Calculated properties

With r²SCAN+rVV10, we obtain for 1L MoSe$_{2}$ in contact with Re(10-10) an unrelaxed work of adhesion of 1.504 J/m^2, an interlayer distance of 2.38 Å, a WF of the contact of 4.853 eV and a vacuum level change (sheet-covered minus bare surface) of -0.361 eV.
Calculations on orthorhombic AuSn$_{4}$(010) on top of tetragonal BaTe$_{2}$(112) with r²SCAN+rVV10 (remark: this method failed a lab check: work of separation) yield a work of separation of 0.58 J/m^2.
Calculations on Cmcm Sr3Sn2O7(100) on F-43m BeS(110) with r²SCAN+rVV10 yield a work of separation of 0.84 J/m^2, a minimum interfacial distance of 1.49 Å and an interfacial dipole energy of -2.67 eV.
With r²SCAN+rVV10 with HSE06 band edges, we obtain for Al$_{3}$Sc(111) deposited on Si$_{3}$N$_{4}$(10−10) (β-silicon nitride structure) an electron barrier height of 3.13 eV.
Calculations on the cubic RbBr(100)/rhombohedral Ba$_{2}$NF(10-14) heterojunction with r²SCAN+rVV10 with HSE06 band edges yield a VBM of RbBr relative to Ba$_{2}$NF of -3.65 eV and a CBM of RbBr relative to Ba$_{2}$NF of -0.12 eV.
Calculations on trigonal La$_{2}$O$_{3}$(0001) on top of cubic ZnS(111)A with r²SCAN+rVV10 yield a work of separation of 0.94 J/m^2, a minimum interfacial distance of 1.99 Å and an interfacial dipole energy of -1.51 eV.
With r²SCAN with HSE06 band edges, we obtain for the CuGa$_{2}$/InP(001) contact (remark: this method failed its lab check) an electron barrier height of 0.40 eV and a hole barrier height of 0.94 eV.
With r²SCAN+rVV10 with HSE06 band edges, we obtain for Au(111) deposited on SiO$_{2}$(0001) (quartz structure) an electron barrier height of 3.08 eV. When Au on SiO2 (amorphous) is measured, the Schottky barrier for electrons is 4.1 eV (film, photoresponse).
With HSE06 with r²SCAN's spin-orbit shift, we obtain for a GeSe/phosphorene heterobilayer a calculated energy gap of phosphorene of 1.554 eV and a calculated energy gap of GeSe of 1.819 eV.
Calculations on the zinc-blende BeTe(110)/cubic CrN(100) heterojunction with r²SCAN+rVV10 with HSE06 band edges yield a VBM of BeTe relative to CrN of -0.76 eV and a CBM of BeTe relative to CrN of 0.01 eV.
Calculations on B2 ErMg(111) on top of orthorhombic OsAs$_{2}$(010) with r²SCAN+rVV10 (remark: this method failed a lab check: work of separation) yield a work of separation of 3.64 J/m^2.
Calculations on cubic MgAg(110) on top of monoclinic Nb$_{2}$O$_{5}$(001) with r²SCAN+rVV10 yield a minimum interfacial distance of 1.93 Å and an interfacial dipole energy of -1.00 eV.
With HSE06+SOC, we obtain for the interface of InP with Cd$_{0.1875}$Mg$_{0.8125}$S$_{0.125}$Se$_{0.875}$ on a (110) InP substrate (remark: this method failed a lab check: barrier for electrons) a CBM of Cd$_{0.1875}$Mg$_{0.8125}$S$_{0.125}$Se$_{0.875}$ relative to InP of 0.495 eV.
With r²SCAN+rVV10, we obtain for Pb(001) deposited on LiTaO$_{3}$(10−10) (lithium niobate structure) (remark: this method failed a lab check: a work of adhesion's change between two substrates) a work of separation of 0.28 J/m^2, a work of adhesion (capped at twice the metal surface energy) of 0.28 J/m^2 and an equilibrium contact angle of 114 degrees.
Calculations on Al(001) deposited on YOF(0001) (rhombohedral oxyfluoride structure) with r²SCAN+rVV10 with HSE06 band edges yield an electron barrier height of 2.29 eV.
Calculations on orthorhombic LaScO$_{3}$(100) on top of hexagonal WC(10-10) with r²SCAN+rVV10 (remark: this method missed its lab check) yield a static relative permittivity of the film normal to the interface of 28.0.